Calculated properties

TiAl3 in I4/mmm, Re on Ti's site by DFT-r2SCAN => Bader charge on Re -3.91 e, local magnetic moment on Re 0 Bohr magnetons, relaxation volume -7.6 Å^3, minimum Re-Al distance 2.67 Å
ordered Hf0.5Zr0.5O2 in Pc, #7, Hf-site Y, polar orthorhombic phase, Hf and Zr in alternate (001) planes, charge 0, spin 1/2, about C1 symmetry, nucleus: Zr with 7 O at 2.03 to 2.29 Å, 2.29 Å from the atom with the most spin by DD-PBE0 on HSE06 geometries (remark: a lower, rearranged state exists; the defect's images may have set the spin's place; the isotropic part is numerically unsure by about 3 MHz; the isotropic part lacks core polarization) => isotropic hyperfine parameter a for zirconium-91 4.32 MHz
layered hexagonal (held flat) ZnO with La on 4.17% of the cation sites and compensating vacancies on 2.08% of the cation sites, stress-free, one quasi-random Zn45La2O48 cell by DFT-r2SCAN (remark: not checked against measurements) => E − Ewz 126.4 meV per formula unit
corundum (Al2O3), Mg–Zn defect pair (Mg(Al)–Zn(Al)), charge +1, spin 3/2, about C1 symmetry, nucleus: Mg with 6 O at 1.93 to 2.33 Å, part of the defect, 2.33 Å from the atom with the most spin by DFT-HSE06 (remark: the isotropic part lacks core polarization) => isotropic HFCC of magnesium-25 1.08 MHz, ²⁵Mg axial hyperfine parameter b (A∥ = a + 2b) -0.24 MHz
the reaction H2O* → OH* + H* on Ir(111) precovered with 1.9 (Cp) per nm², 1.61 nm² cell by rev-vdW-DF2 (remark: this method missed its lab check on clean surfaces' barriers; the layer has a lower arrangement that the search missed; counts from the reactant's rearranged layer; the top may be too high, as its layer is in a higher form than the reactant's) => reverse activation energy relative to the separately adsorbed products 0.76 eV, Ea,app (from the gas-phase reactant) 0.35 eV
monoclinic As2Se3, As-site Pb, occupying 4e with 3 Se neighbours at an average 2.43 Å by r²SCAN+rVV10 => dNN(Pb–Se) at q = +1 2.83 Å, off-center displacement of Pb (charge state +1) 0.70 Å, dNN(Pb–Se) at q = -1 2.77 Å, off-center displacement of Pb (charge state -1) 0.42 Å
amorphous In-Ga-Zn oxide (In:Ga:Zn = 2:1:2), O atom (bonded to 3 In and 1 Zn; 3.02 Å from the defect) at an O vacancy (charge 0; the missing O was bonded to 1 In and 3 Zn; nearest metals Zn at 1.5 Å, In at 1.9 Å, Zn at 2.3 Å, Zn at 2.5 Å and Zn at 3.7 Å) by LAK on r²SCAN geometries (remark: such values missed their lab check; a learned potential made the glass) => nuclear quadrupole coupling constant C_Q of ¹⁷O 1.06 MHz
pristine AlN(10-10), surface N atom (bonded to 3 Al, and to C of the adsorbate; 0.1 Å above the adsorbate-free surface's top heavy atom) beside reacted Sn(NMe2)4 (split into C4H12N2Sn (on Al and N), C2H6N (on Al and N) and C2H6N (on Al)), surface coverage 0.59 nm⁻² by r²SCAN on r²SCAN+rVV10 geometries (remark: other products may be lower) => Q_Bader of N (ground state) -1.93 e, Bader charge on core-ionised N, counting the hole's positive charge -1.54 e
amorphous InGaZnO4 with 6.9 OH per nm², band of the Si-H stretch of SiH2 bonded to two O (the lower in wavenumber of 2 such; one mode per cell) at the reacting site after the step O-H* + O-SiH3* → (O)2SiH2* + H2 (earlier: SiH3(NiPr2) binds at O-H and loses NiPr2 as HNiPr2), 1.2 nm² cell by rev-vdW-DF2 (remark: one small patch, and a learned potential made the glass; the product may have lower forms) => average length of the stretching bonds 1.510 Å
amorphous phase of In-Ga-Zn-O with 1:3:2 cation stoichiometry, O atom (bonded to 1 In, 2 Ga and 1 Zn; to 1 In, 1 Ga and 1 Zn without the defect; 2.65 Å from the defect) at interstitial H (charge -1; as H on metal; nearest metals Zn at 1.7 Å, Zn at 1.7 Å, Ga at 2.6 Å, Ga at 3.0 Å and Zn at 3.6 Å) by HSE06 on r²SCAN geometries (remark: such values missed their lab check; a learned potential made the glass; usually not the lowest form at this charge) => nuclear quadrupole coupling constant C_Q of ¹⁷O 2.55 MHz
N vacancy near the interface of SiO2 on Si3N4 (model 2), layer: amorphous Si3N4, distance from interface 2: 6.3 Å, bonded atoms: 3 Si by DFT-r2SCAN (remark: one site in one model; the glass itself may hold the carrier; its rebonding leaves an atom further out short of a bond; the same calculation in HSE06 missed its lab check) => thermodynamic transition level ε(+3/+2) relative to the valence band maximum of amorphous Si3N4 0.04 eV
MgZnO2(Pmc21):Hf_Zn 12.5%, 2.6×10²¹ cm⁻³, chemically ordered alloy, periodic neutral impurities, r2SCAN lattice of the undoped host, spin-orbit coupling neglected by HSE06 on r²SCAN geometries (remark: not checked against measurements; the host is distorted throughout the cell; the conduction band edge is ill-defined) => energy shift on doping of the lowest component of the split conduction band minimum -1.431 eV, spectral weight of the lowest sublevel of the split CBM 50 %, shift of the second-lowest split CBM level upon doping 1.349 eV, spectral weight of the second-lowest CBM-derived level 41 %
cluster of 3 Mo atoms on the 2×1-reconstructed Si(100) surface with one Cl adsorbed on each dimer atom, lowest-energy configuration found, surface reaction allowed by rev-vdW-DF2 (remark: the same calculation in r2SCAN+rVV10 missed its lab check; an atom lies within the surface; includes the cost of raising sunken adatoms to the surface; it reacts with the surface, and a lower structure may well be missing) => binding energy per atom relative to isolated adatoms (positive = bound) 1.26 eV
rutile SnO2 in P42/mnm, Al on Sn's site next to Zn on Sn's site, in its lowest form at each charge by DD-r²SCAN (remark: the supercell may bias an open shell's anisotropy; not checked against measurements) => rate of change of the formation energy with equibiaxial tensile strain in (001), charge -2, Fermi level at the top of the valence band 17 meV/%, formation energy change per unit tensile strain under [100] uniaxial stress, q = -2, EF at the valence band maximum 3 meV/%
cubic bixbyite In2O3(111) with a hydroxylated surface of 3.4 bridging OH/nm², etch step *In + *OH + HF(g) + HF(g) → *In-F + HF(g) + H2O(g) (HF turning OH into H2O, with a second HF as the proton's relay), A_cell = 1.78 nm² by r²SCAN+rVV10 => calculated Eg of the thin slab before reaction, surface states included 1.73 eV, calculated thin-slab band gap including surface states after the reaction step and removal of any gaseous product 1.73 eV
isolated Si adatom on an unsupported MoSi2N4 monolayer by r²SCAN+rVV10 + spin-orbit coupling (remark: such values missed their lab check) => transition level ε(+1/0) measured from the VBM 0.37 eV, transition level ε(+1/0) measured down from the CBM 1.53 eV, absolute (+1/0) transition level (vacuum level = 0) -5.10 eV, transition level ε(0/−1) measured from the VBM 2.03 eV, transition level ε(0/−1) measured down from the CBM -0.13 eV, absolute (0/-1) transition level (vacuum level = 0) -3.44 eV
cation-deficient wurtzite ZnO with 2.08% of cation sites vacant to compensate Sn on 2.08% of cation sites, zero external stress, single Zn46SnO48 SQS cell, lowest-lying free (unconstrained) switching path found, 48-f.u. cell by HSE06 on r²SCAN+rVV10 geometries (remark: not checked against measurements) => activation barrier for ferroelectric switching 45.6 meV per formula unit
α-cristobalite SiO2(101) slab with single (Q3) silanols at a coverage of 4.9 nm⁻², O atom (bonded to C and In; accepting 2 H bonds from O) of intact adsorbed InMe2(OiPr), surface coverage 0.61 nm⁻² by r²SCAN on r²SCAN+rVV10 geometries (remark: at best metastable, as a reacted form is lower) => Q_Bader of O (ground state) -1.21 e, Bader charge on core-ionised O, counting the hole's positive charge -0.73 e, Bader electron gain ΔN of the adsorbate in response to core ionization (overestimates the transferred charge) 0.15
rutile (TiO2), Ti-site Zn, charge -1, spin 1/2, about Cs symmetry, nucleus: O with 3 Ti at 1.93 to 2.00 Å, 2.72 Å from the atom with the most spin, mean of 2 alike by DFT-HSE06 (remark: this charge is never the stable one) => net p-electron spin within the atom's projector augmented-wave sphere 0.027 electrons
β-phase Si3N4 (0001) surface with areal densities of 6.0 NH2/nm² and 6.0 NH/nm², band of the antisymmetric stretch of H bonded to two B (one mode per cell) at the reacting site after the step N-H* + B2H6 → N-B2H5* + H2, 1.5 nm² per periodic cell by DFT-PBEsol (remark: not checked against measurements; the product may have lower forms; rough, from few k-points) => absolute IR intensity A per cell (E ∥ surface, both directions summed) 160 km/mol
grain-boundary Ca in bcc Mo, S3 (111)[1-10] symmetric tilt boundary, solute on the Mo site 2.9 Å away from the interface plane, boundary area of 0.69 nm² per solute atom by DFT-r2SCAN (remark: this method missed its lab check) => E_seg relative to a substitutional site in bulk Mo (negative if bound) 0.17 eV
acac dissociation from adsorbed AlH2(acac) on Al-terminated Ni2Al3(10-11), acac: acetylacetonate by harmonic transition-state theory on optB88-vdW//rev-vdW-DF2 (remark: the same calculation in rev-vdW-DF2 missed its lab check on barriers; the saddle has no imaginary mode on a rigid slab; the barrier may be far too high, as the path may not begin at the reactant's lowest pose) => log10 of the reverse rate constant in s⁻¹ at 300 °C, per site at unit coverages 8.9, base-10 logarithm of the reactive sticking coefficient at 300 °C 0.0
combined attack by H3PO4(aq) and H3O⁺(aq) on the SiON model cluster Si(NH2)(OH)2-OSiH3 with rupture of the Si–O bond, with 3 extra waters treated explicitly, 1 mol L⁻¹ preassembled etchant, via an associative path other than the lowest path identified by r²SCAN-D4/SMD//B3LYP-D4 (remark: this method missed its lab check) => largest free energy barrier at 25 °C measured from the reactants or any preceding minimum 62.8 kJ/mol
amorphous phase of In-Ga-Zn-O with 5:1:6 cation stoichiometry, O atom (bonded to 4 In; 2.88 Å from the defect) at interstitial H (charge +1; as a hydroxyl; nearest metals Ga at 2.6 Å, In at 2.7 Å, In at 2.8 Å, In at 2.9 Å and Zn at 3.3 Å) by HSE06 on r²SCAN geometries (remark: such values missed their lab check; a learned potential made the glass) => nuclear quadrupole coupling constant C_Q of ¹⁷O 2.30 MHz